Within one-shot HSE06 on r2SCAN+rVV10 orbitals and geometries, a free-standing (101) film of 8 cation layers cut from polar orthorhombic (Pca21) ZrO2 (polar axis c, with 1 × (O²⁻ added on the positive face and O²⁻ taken off on the negative face) per 37 Å² cell) (remark: this method missed its lab check; the k-mesh can miss a band edge) is found to have an ionization energy from the bulk VBM at the positive polar surface of 7.50 eV and an IE from the bulk valence band edge (P⁻ face) of 6.29 eV. Within one-shot HSE06 on r2SCAN+rVV10 orbitals and geometries, an isolated slab with 8 metal-atom layers built from bulk P21/c HfO2 in the (011) orientation (1 O replaced by 2 F apiece on each surface per 37 Å² cell) (remark: not checked against measurements; the k-mesh can miss a band edge) is found to have an ionization energy averaged over both surfaces of 9.03 eV, an EA (average of both surfaces) of 3.17 eV and a calculated band gap (counting any surface states) of 5.86 eV. Within r2SCAN+rVV10, a free-standing (111) film of 5 cation layers cut from monoclinic (P21/c) Hf0.5Zr0.5O2 (Hf and Zr in alternate planes, with 4 × (O added as a peroxide) on each face per 49 Å² cell) (remark: not checked against measurements; the k-mesh can miss a band edge) is found to have an ionisation energy on the higher-vacuum-level side of 7.28 eV, a depth of the valence band maximum below the lower of the two surface vacuum levels of 7.14 eV, an E_vac − E_CBM at the surface with the higher vacuum level of 4.24 eV, an electron affinity relative to the lower of the film's two vacuum levels of 4.09 eV and a calculated band gap (counting any surface states) of 3.05 eV.